Simulation summary

compound, symmetry, case, functional, result
VNbCN(11-20) slab, P3m1, film 8.7 angstroms in thickness, AM05, density of states within about 0.2 eV of the Fermi energy 0.695 states/eV per atom
TaMoSe4, P-6m2, -, r2SCAN+rVV10, density of states within about 0.4 eV of the Fermi energy 0.341 states/eV per atom